* Mn₃ZrS₅ (P2/c): r²SCAN+rVV10 density 4.03 g/cm³, energy above competing phases 17 meV/atom, cohesive energy 4.84 eV/atom
* Mn₂HfAl(210) slab (Fm-3m): r²SCAN (remark: perhaps lowered by a distortion) surface energy 1.79 J/m2
* Co3TaO6 (R3): r²SCAN+U largest atomic moment 2.58 μB, magnetisation 0.00 T, lead of parallel spins over the best other order -9 meV per magnetic atom
* CrRu₂Rh₂ (I4/mmm): r²SCAN density 11.28 g/cm³, energy above competing phases 63 meV/atom, cohesive energy 5.42 eV/atom, states at Fermi level 0.80 per eV per atom
* MnGa₄(321) slab (Im-3m): r²SCAN surface energy 1.15 J/m2
* Ag2AlBO4 (P-42m): r²SCAN formation energy -1.78 eV/atom
* BiV3O6 (Pna21): r²SCAN+U+rVV10 largest atomic moment 1.54 μB, magnetisation 0.00 T, lead of parallel spins over the best other order -7 meV per magnetic atom
* Ti₄Ta₃Mn (Im-3m): r²SCAN volume 17.1 Å³/atom
* Na₂C₂ (Immm): diffusion Monte Carlo on cohesion (with LDA's fixed nodes) cohesive energy by diffusion Monte Carlo 4.28 eV per atom
* MnMoN₂ (R3m): r²SCAN formation energy -0.64 eV/atom
* MgSe (I4/mcm): r²SCAN volume 27.5 Å³/atom
* HgCdS₂ (P-4m2): r²SCAN+rVV10 magnetic moment 0.00 μB/atom
* tetragonal GeAs, no spin: r²SCAN+rVV10 density 6.09 g/cm³, cohesive energy 3.50 eV/atom, states at Fermi level 0.233 per eV per atom [measured: GeAs (tetragonal high-pressure phase (distorted NaCl), quenched, I4mm): density = 6.1 g/cm³ (X-ray density)]
* Li₃ScP₂ (P-3m1): r²SCAN density 2.41 g/cm³, energy above competing phases 30 meV/atom
* GaAl₂V₃O₁₂ (I-4): HSE06 formation energy -2.57 eV/atom
* FeGeTe₃ (Pmn2₁): r²SCAN+rVV10 density 7.13 g/cm³, energy above competing phases 46 meV/atom, cohesive energy 3.34 eV/atom, states at Fermi level 0.02 per eV per atom
* rhombohedral Sb₂Se₃: G₀W₀@r²SCAN (with r²SCAN's spin-orbit coupling added) calculated least direct gap by G0W0 with spin-orbit coupling 0.21 eV, calculated excess of the least direct gap over the band gap by G0W0 with spin-orbit coupling 0.00 eV
* Fe₂Ru₂CuGa₇ (C2), double counting: fixed, bands: r2scan, kelvin: 600: r²SCAN+DMFT at 600 K with a fixed double counting, paramagnetic paramagnet's gap by DMFT 0.0 eV, paramagnet's largest lasting local moment along one axis by DMFT 1.00 μB, largest instantaneous local moment along one axis by DMFT 1.98 μB
* NiPd7 (Fm-3m): r²SCAN volume 14.5 Å³/atom
* GaSnNO4 (Pc): r²SCAN+rVV10 volume 12.1 Å³/atom
* TaMo₂C₂ (Pnma): r²SCAN formation energy -0.33 eV/atom
* rock-salt CeN: r²SCAN formation energy -1.70 eV/atom [measured: formation enthalpy = -78 kcal/mol, or -1.69 eV/atom (298 K)]
* Zn₄Sn₅Bi₆Te (F-43m): r²SCAN with spin-orbit coupling inversion energy by r2SCAN (negative if inverted) -0.38 eV
* Cu4ZrO4 (P-1): r²SCAN density 6.84 g/cm³, cohesive energy 5.10 eV/atom, states at Fermi level 0.148 per eV per atom